r2SCAN run on Sc2Mn2Ga2C (C2/m), (100) surface, 4.3 Å film finished: calculated electronic band gap = 0.00 eV